Computed values

| Compound | Method | Remark | Result |
|---|---|---|---|
| HF assisted by trifluoroacetic acid at T = 250 °C and P = 5000 Pa | B3LYP-D3(BJ) saddle energies with OrbMol vibrations in Eyring rates | the pressure is the additive's, beside 1,000 Pa of HF | helper's share of the nitride's rate 0.96; log10 of the nitride's etch rate in nm/min -1.46; log10 of the selectivity for nitride 4.23 |
| HF + CC(F)(F)C(=O)O (T = 145 °C, P = 3000 Pa) | PBE-D3 | the pressure is the additive's, beside 1,000 Pa of HF | helper's share of the nitride's rate 0.83; helper's saddle energy on oxide 0.01 eV; log10 of the nitride's etch rate in nm/min 0.57; log10 of the selectivity for nitride 6.06 |